Q: What does r2SCAN+rVV10 give for KHC₅O₄S₂ (space group P2₁/c)?
A: The O 2p orbital occupancy per atom is 4.6, the mean energy of the filled oxygen 2p states measured from the valence band edge is -5.10 eV, the S 3p orbital occupancy per atom is 3.7 and the mean energy of the filled sulfur 3p states measured from the valence band edge is -4.79 eV.

Task: estimate the r2SCAN+rVV10 result for C₁₄H₁₄Cu₂I₂N₄ (space group P-1).
Answer: H 1s orbital occupancy per atom 0.7, mean energy of the filled hydrogen 1s states measured from the valence band edge -6.86 eV, I 5p orbital occupancy per atom 5.6 and mean energy of the filled iodine 5p states measured from the valence band edge -2.02 eV